Calculated properties

When the (001) surface of Ni2GeSi in P21 (9.1 Å film) is calculated with PBE, the E_vac − E_F is 4.63 eV. When a thin film exposing the (110) face of ordered Mg₀.₅Cd₀.₅ (roughly 8 Å in thickness, outermost Cd sites occupied by Pb) is calculated with PBE, the E_vac − E_F is 3.86 eV. We ran r2SCAN on the (110) surface of Heusler TiFe2Sn in Fm-3m (8.4 Å film) (remark: doubtful) and found that its E_vac − E_F is 4.38 eV. We ran PBEsol on the Zr₂Ni₂In (1 0 0) surface in P4/mbm (7.1 Å thick film) and found that its E_vac − E_F is 3.80 eV. When Ga substituting for Li in Li in P-3m1 (1 in 72) is calculated with MACE-MPA-0 (machine-learned potential), the substitution energy is -0.83 eV. We ran PBEsol on Cd-site vanadium in CdHgSTe in P3m1 (+0.8% biaxial strain in the (0001) plane (indexed on the ordered cell), 11.1% V doping) (remark: doubtful: the moment doesn't fit the electron count, so bands are partly filled on this k-mesh) and found that its M_tot per cell is 2.25 μB and its maximum spin magnetic moment on a single atom is 1.670 μB. We ran LDA on Mg8SiGe3 in Pm-3m and found that its formation energy is -0.27 eV per atom. When Ag-site Co (Co_Ag) in AgI in F4̄3m (1 of 16 replaced) is calculated with PBE (remark: doubtful: the moment doesn't fit the electron count, so bands are partly filled on this k-mesh), the M_tot per cell is 2.25 μB and the maximum spin magnetic moment on a single atom is 1.955 μB.